DFT results

Task: estimate the DFT (r2SCAN) result for a random fcc Cu0.833Ni0.167 alloy.
Answer: mean Bader charge of Cu 0.01 e and mean Bader charge of Ni -0.06 e

Task: estimate the DFT (r2SCAN) result for CuAl2 (I4/mcm).
Answer: mean Bader charge of Cu -2.10 e and mean Bader charge of Al 1.06 e